CSi7 (space group R3), As replacing Si (site 3 of 3), 1-in-28 replacement by GGA-PBEsol => substitution energy 0.38 eV
ordered Cd0.5Zn0.5O (space group R3m), F replacing O (next to 3 Cd and 1 Zn), 1-in-14 replacement by WC => substitution energy -1.03 eV